compound	symmetry	case	method	d_min(Br-Al) [angstrom]	Br–vacancy distance (vacancy on the nearest ideal Al site) [angstrom]	Br hop length [angstrom]
Al	Fm-3m	Br migration by the interstitial mechanism, at the highest saddle for diffusion in three dimensions, Br next to 8 Al, host Al displaced off the lattice sites	r2SCAN meta-GGA	2.33	1.36	1.99